We ran r2SCAN + SOC on holes in La2HfN2Se2 (I4/mmm) (remark: The undoped crystal's own electrons and holes change the coefficient by 10 μV/K or more up to 10¹⁸ per cm³ at 900 K, and the second set's often at heavier doping and lower temperature too. Those values hang on the gap, and on giving electrons and holes the same relaxation time. r2SCAN usually makes a gap too narrow. HSE06 gives these bands a gap of 1.59 eV) and found that its Seebeck coefficient at 900 K (doping 1e+18 per cm³) is 555 μV/K, its Seebeck coefficient at 900 K (doping 1e+19 per cm³) is 379 μV/K, its Seebeck coefficient at 900 K (doping 1e+20 per cm³) is 200 μV/K and its Seebeck coefficient at 900 K (doping 1e+21 per cm³) is 79 μV/K.
When holes in Ca3AsBr3 (Pm-3m) is calculated with HSE06 + SOC, the Seebeck coefficient at 900 K (doping 1e+18 per cm³) is 621 μV/K, the Seebeck coefficient at 900 K (doping 1e+19 per cm³) is 424 μV/K, the Seebeck coefficient at 900 K (doping 1e+20 per cm³) is 237 μV/K and the Seebeck coefficient at 900 K (doping 1e+21 per cm³) is 106 μV/K.
When hole-type charge carriers in monoclinic Sr3Ta2O8 (C2/c) is calculated with r2SCAN + SOC (remark: The holes are so heavy that they may hop rather than move in bands, which the calculation assumes), the Seebeck coefficient at 900 K (doping 1e+18 per cm³) is 805 μV/K, the Seebeck coefficient at 900 K (doping 1e+19 per cm³) is 607 μV/K, the Seebeck coefficient at 900 K (doping 1e+20 per cm³) is 408 μV/K and the Seebeck coefficient at 900 K (doping 1e+21 per cm³) is 208 μV/K.
We ran HSE06 + SOC on electrons in MoO3 (P4/nmm) and found that its Seebeck coefficient at 900 K (doping 1e+18 per cm³) is -409 μV/K, its Seebeck coefficient at 900 K (doping 1e+19 per cm³) is -386 μV/K, its Seebeck coefficient at 900 K (doping 1e+20 per cm³) is -196 μV/K and its Seebeck coefficient at 900 K (doping 1e+21 per cm³) is -40 μV/K.